First-principles data

Formula, Space group, Case, Theory, Strain energy E_s [meV/atom], Average of the two in-plane principal stresses (tension taken as positive) [GPa]
BaCaW2O8, I-4, "-1.5% biaxial strain in the (001) plane, other dimensions held", PBEsol, 4.212, -2.912